- HgZnSeTe (R3m, no. 160), (11-20) face, 6.5 Å thick film: HSEsol valence band maximum below the vacuum level 5.90 eV
- PdNi (R-3m, no. 166), In_{Pd}, 6.25% In substitution: DFT-PBEsol DOS within ~0.4 eV of E_F 1.422 states/eV per atom, spin polarization near the Fermi level -57.76 %, max. atomic spin moment m_s 0.785 Bohr magnetons
- ordered Si0.5Ge2.5N4 (Pm, no. 6), neutral Cu_{i}, 28-atom simulation cell: DFT (LDA) calculated largest gap near E_F 1.939 eV, calculated HOMO-LUMO energy gap ΔE_HL 0.000 eV
- V2CB, (110) surface slab, ~8 Å slab cut parallel to {100} of the cubic parent structure, with Ti occupying the outermost V sites: DFT-PBE electron work function 4.58 eV
- W (tungsten): TPSS DOS within ~0.4 eV of E_F 0.464 states/eV per atom
- GeSSe, neutral V_{Se} in a sheet, -1% in-plane biaxial strain, 36-atom supercell: DFT (LDA) (remark: doubtful) electron work function 5.40 eV
- Bi2O3 (bismuth oxide) (R-3c, no. 167), (0001) face, 9.2 Å thick film: HSE06@PBE valence band maximum below the vacuum level 4.91 eV
- NiPt (P-6m2, no. 187), (11-20) face, 6.7 Å thick film: DFT-PBEsol E_surf 2.25 J m-2
- ordered Si0.5Ge0.5 (Imm2, no. 44): PBE0@PBE calculated largest gap near E_F 1.526 eV, calculated HOMO-LUMO energy gap ΔE_HL 1.526 eV; vs measured: Si0.5Ge0.5 (alloy, amorphous): optical gap 1.45 eV (film, hydrogenated a-Si,Ge:H, about 50 at.% Ge, glow discharge, Tauc plot)
- Cd6Te5Se (P31m, no. 157), (10-10) face, 20.8 Å thick film: SCAN (remark: doubtful: it includes the strain energy of another functional's geometry) E_surf 0.24 J m-2
- HfSn3O8 (C2/m, no. 12): DFT (LDA) lattice parameter a 9.491 Å, length of lattice vector b 6.394 Å, c-axis lattice parameter 4.745 Å, mass per unit volume 7.643 g/cc, avg. NN distance r_NN 2.048 Å, conventional unit cell angle β 90.15 degrees
- MoReSe4 (Cm, no. 8): PBE+D3(BJ) DOS within ~0.2 eV of E_F 0.414 states/eV per atom
- NiNbO4 (P2/c, no. 13), (001) face, 9.9 Å thick film: MACE-MPA-0 (machine-learned potential) E_surf 1.05 J m-2
- CdHg2Te3 (Cm, no. 8), Zn_{Cd}, on 1 of 5 sublattice sites: DFT-PBEsol calculated HOMO-LUMO energy gap ΔE_HL 0.000 eV
- T2-MgAl2C2, (10-11) face, 10.5 Å thick film: DFT (r2SCAN) calculated band gap 1.89 eV
- CoCuAl (F-43m), Mn substituting for Cu, 1 in 8: DFT-PBEsol lattice parameter a 5.463 Å, average distance from the dopant site to its 8 nearest neighbors 2.331 Å, ΔV_atom/V_atom 0.223 %
- Si3C, (11-20) surface slab, ~8 Å thick, outermost Si replaced by Ge: DFT-PBE electron work function 4.41 eV
- ordered AlSb0.25As0.75 (P-43m, no. 215): SevenNet-0 (machine-learned potential) heat of formation -0.41 eV per atom
- Ti2NbN3 (Immm), (010) surface, 6.5 Å film: RPBE electron work function 2.71 eV
- IrCuAl3 (P3m1, no. 156): DFT (LDA) (remark: doubtful: it includes the strain energy of another functional's geometry) heat of formation -0.59 eV per atom
- NbWSe4, Bi_{Nb} in a sheet, 25% Bi substitution: DFT (r2SCAN) DOS within ~0.4 eV of E_F 0.279 states/eV per atom
- ordered Si0.5Ge0.375Sn0.125 (P3m1, no. 156): vdW-DF-cx DOS within ~0.4 eV of E_F 0.077 states/eV per atom
- Nb (Im-3m): DFT (r2SCAN) DOS within ~0.4 eV of E_F 1.352 states/eV per atom
- TaAs (I41md), (110) surface, 7.3 Å film: PET-OMat-S (machine-learned potential) E_surf 1.87 J m-2
- HfMgB4 (Immm, no. 71): PET-MAD-S 1.6 (machine-learned potential) bulk modulus 162 GPa
- Cs3RbBr2I2 (R-3m, no. 166), neutral V_{I}, 32-site supercell, all Δμ = 0 relative to the elemental phases: DFT (r2SCAN) (remark: doubtful: it includes the strain energy of another functional's geometry) formation energy E_f 3.94 eV
- ilmenite-type sodium bismuthate, Cd_{Na}, on 1 of 6 sublattice sites: DFT (r2SCAN) (remark: doubtful) c-axis lattice parameter 15.64 Å, average distance from the dopant site to its 6 nearest neighbors 2.351 Å
- Li5TlIn (R3m, no. 160), (11-20) face, 6.8 Å thick film: DFT (LDA) electron work function 3.89 eV
- ThPd2Si2 (I4/mmm): DFT (r2SCAN) lattice parameter a 4.217 Å, c-axis lattice parameter 10.03 Å
- HfTiGe2Si2 (C2, no. 5): MACE-MPA-0 (machine-learned potential) bulk modulus 139 GPa
- NbMoN2 (Pmm2, no. 25), Sb_{Mo}, 25% Sb substitution: r²SCAN+rVV10 DOS within ~0.4 eV of E_F 0.366 states/eV per atom
- ordered Sn0.75Ge0.25O2 (Pmmm, no. 47), neutral V_{Sn} (site 2 of 3), 24-atom simulation cell: DFT-PBEsol net spin magnetic moment per cell 3.926 Bohr magnetons, max. atomic spin moment m_s 0.492 Bohr magnetons